Calculated properties

potassium indium selenide (KIn5Se8) in C2/m by r2SCAN+rVV10 -> mean Bader basin volume (K) 23.5 Å³, mean Bader basin volume (In) 17.9 Å³, mean Bader basin volume (Se) 33.2 Å³
RuAsO4 in I41md by DFT-r2SCAN -> mean Bader basin volume (Ru) 11.3 Å³, mean Bader basin volume (As) 6.8 Å³, mean Bader basin volume (O) 10.6 Å³
Ag6ZnAl5 in C2/m by DFT-r2SCAN -> mean Bader basin volume (Ag) 19.7 Å³, mean Bader basin volume (Zn) 14.3 Å³, mean Bader basin volume (Al) 12.2 Å³
YRuP in Pnma by DFT-r2SCAN -> mean Bader basin volume (Y) 14.1 Å³, mean Bader basin volume (Ru) 18.8 Å³, mean Bader basin volume (P) 18.2 Å³
CePtGe2 in Immm by DFT-r2SCAN -> mean Bader basin volume (Ce) 20.5 Å³, mean Bader basin volume (Pt) 22.8 Å³, mean Bader basin volume (Ge) 19.0 Å³
Ba2RhIn in Cm by r2SCAN+rVV10 -> mean Bader basin volume (Ba) 46.4 Å³, mean Bader basin volume (Rh) 31.5 Å³, mean Bader basin volume (In) 32.4 Å³
NbRuGe in Ima2 by DFT-r2SCAN -> mean Bader basin volume (Nb) 13.8 Å³, mean Bader basin volume (Ru) 16.8 Å³, mean Bader basin volume (Ge) 15.4 Å³
Ca-Cu-Al compound Ca2CuAl2 in Immm by DFT-r2SCAN -> mean Bader basin volume (Ca) 15.9 Å³, mean Bader basin volume (Cu) 30.7 Å³, mean Bader basin volume (Al) 26.2 Å³
Nb-Ni-In compound NbNi9In2 in P4/mmm by DFT-r2SCAN -> mean Bader basin volume (Nb) 12.1 Å³, mean Bader basin volume (Ni) 12.0 Å³, mean Bader basin volume (In) 14.1 Å³
Zr-In-Bi compound ZrInBi in I4/mmm by r2SCAN+rVV10 -> mean Bader basin volume (Zr) 18.4 Å³, mean Bader basin volume (In) 24.8 Å³, mean Bader basin volume (Bi) 33.4 Å³
lanthanum indium sulfide (LaInS2) in R3m by r2SCAN+rVV10 -> mean Bader basin volume (La) 21.1 Å³, mean Bader basin volume (In) 30.6 Å³, mean Bader basin volume (S) 31.5 Å³
Y2AuSe in Cmcm by DFT-r2SCAN -> mean Bader basin volume (Y) 16.1 Å³, mean Bader basin volume (Au) 32.5 Å³, mean Bader basin volume (Se) 32.0 Å³
InSn3 in Immm by DFT-r2SCAN -> mean Bader basin volume (In) 25.3 Å³, mean Bader basin volume (Sn) 27.8 Å³
SrLuCuSeS2 in Cmcm by DFT-r2SCAN -> mean Bader basin volume (Sr) 19.0 Å³, mean Bader basin volume (Lu) 13.8 Å³, mean Bader basin volume (Cu) 13.3 Å³, mean Bader basin volume (Se) 29.5 Å³, mean Bader basin volume (S) 29.3 Å³
iron ruthenium silicide (FeRu3Si2) in P4/mmm by DFT-r2SCAN -> mean Bader basin volume (Fe) 10.1 Å³, mean Bader basin volume (Ru) 15.5 Å³, mean Bader basin volume (Si) 9.6 Å³
C16H6N4O4 in P21 by r2SCAN+rVV10 -> mean Bader basin volume (C) 9.6 Å³, mean Bader basin volume (H) 5.3 Å³, mean Bader basin volume (O) 16.2 Å³, mean Bader basin volume (N) 14.3 Å³